Computed values

* initially bare amorphous InGaZnO4, after adsorbing 7.7 HCl per nm², 1.16 nm² cell: r2SCAN+rVV10 (remark: a rebuilt layer, which a real surface needn't reach; from a provisional projection; one patch of a glass that a learned potential made) ⟨ICOHP⟩ of intact Ga–O back bonds, before modification, surface Ga sites taking up 1 added Cl -6.00 eV, back-bond strength as mean ICOHP after modification, intact Ga–O bonds of surface Ga bonded to 1 added Cl -5.41 eV